Simulation summary

1. Im-3m Ta(110) on P42/nmc Nb4O5(100): r2SCAN+rVV10 interface separation energy 4.18 J m⁻², shortest interatomic distance across the interface 2.17 Å, ΔΦ (Ta relative to Nb4O5) 0.68 eV
2. NaCl-type TbAs(100)/cubic AlAs(110) interface: r2SCAN+rVV10 (remark: this method failed a lab check: work of separation) interface separation energy 0.58 J m⁻²
3. hexagonal TiSe(10-10)/tetragonal Sr4As2O(001) interface: r2SCAN+rVV10 (remark: this method failed a lab check: work of separation) interface separation energy 0.58 J m⁻²
4. W(110)/Ti-terminated Ti3AlC2(0001) (312 MAX structure) stack: r2SCAN+rVV10 work of interfacial separation per unit area 5.12 J m⁻², work of adhesion Wad (at most 2γ_metal) 5.12 J m⁻², contact angle θ 72 °, vertical distance across the interface 2.46 Å
5. orthorhombic P2O5(100)/tetragonal Ca4Sb2O(001) interface: r2SCAN+rVV10 interface separation energy 0.33 J m⁻², shortest interatomic distance across the interface 2.39 Å, interfacial dipole energy -0.35 eV
6. monoclinic Ni3Sn4(20-1)/orthorhombic WTe2(001) interface: r2SCAN+rVV10 interface separation energy 0.65 J m⁻², shortest interatomic distance across the interface 2.56 Å, ΔΦ (Ni3Sn4 relative to WTe2) -0.22 eV
7. trigonal La2O3(01-11)/orthorhombic AlGaN2(100) [wurtzite (11-20)] interface: r2SCAN+rVV10 interface separation energy 2.16 J m⁻², shortest interatomic distance across the interface 1.82 Å, interfacial dipole energy -1.78 eV
8. A15 Nb3Te(111)/rhombohedral RbPrSe2(0001) interface: r2SCAN+rVV10 (remark: this method failed a lab check: work of separation) interface separation energy 0.27 J m⁻²